Simulation summary

## the aqueous cleavage of the Sn-O bond of SnF3-OSn(OH)3 (a cluster model of SnO2) by HF, 3 further explicit waters, etchant at 1 mol/L, a path on which the metal first binds the new group
r2SCAN-D4/SMD//B3LYP-D4 results
remark: this method missed its lab check; the change with temperature is unreliable; the metal has fewer neighbors than in many solids, so may react far more easily than its film; the metal may hold too few waters; ωB97M-V's barriers on metals are below measured ones; forms with a further bridge, which can be much lower, were left out
decadic logarithm of the Eyring–Polanyi rate per bond in s⁻¹ at 80 °C with etchant at 1 mol dm⁻³: 2.4

## Ge(OH)3-OSiH3 + OH⁻ reaction (aqueous, Ge-O cleavage, SiGe oxide cluster model), 1 explicit waters beyond the reactants, c(etchant) = 1 mol/L, associative
DLPNO-CCSD(T)/CBS//B3LYP-D4 plus ωB97M-V/SMD solvation results
remark: this method missed its lab check; the change with temperature is unreliable; with so few waters the barrier may be far off
decadic logarithm of the Eyring–Polanyi rate per bond in s⁻¹ at 80 °C with etchant at 1 mol dm⁻³: 6.5

## H3PO4-assisted hydrolysis of the Ge-H bond in GeH2(SiH3)-H, a SiGe cluster model, in water, 3 additional explicit water molecules, 1 M etchant, direct pathway without adduct formation
PBE0-D3(BJ)/SMD//B3LYP-D4 results
remark: this method missed its lab check; the change with temperature is unreliable; ωB97M-V's barriers for Ge and SiGe are far above those from measured etch rates
decadic logarithm of the Eyring–Polanyi rate per bond in s⁻¹ at 80 °C with etchant at 1 mol dm⁻³: -10.6
decadic logarithm of the Eyring–Polanyi rate per bond in s⁻¹ at 160 °C with etchant at 1 mol dm⁻³: -8.0

## the aqueous cleavage of the V-O bond of VO(OH)2-OVO(OH)2 (a cluster model of V2O5) by acid hydrolysis with H3O⁺, 3 further explicit waters, etchant at 1 mol/L, hydrolysis
r2SCAN-D4/SMD//B3LYP-D4 results
remark: this method missed its lab check; the change with temperature is unreliable; the metal has fewer neighbors than in many solids, so may react far more easily than its film; the metal may hold too few waters; ωB97M-V's barriers on metals are below measured ones; forms with a further bridge, which can be much lower, were left out
decadic logarithm of the Eyring–Polanyi rate per bond in s⁻¹ at 80 °C with etchant at 1 mol dm⁻³: -0.3
decadic logarithm of the Eyring–Polanyi rate per bond in s⁻¹ at 160 °C with etchant at 1 mol dm⁻³: 0.1